Computed values

When a C atom (in a molecule with no bond to the surface; bonded to H, O and C) of intact adsorbed butanal on α-cristobalite SiO₂(101) with OSiMe3 and OH coverages of 2.4 and 2.4 nm⁻² (0.61 nm⁻² coverage) is calculated with PBEsol ΔSCF on r2SCAN+rVV10 geometries (remark: not checked against measurements; one of several forms of this termination; at best metastable, as a reacted form is lower; less sure, as electrons probably drifted into a level that the hole pulls down), the core-level C 1s binding-energy shift (relative to C bonded to H, O and C in gaseous butanal) is -0.94 eV.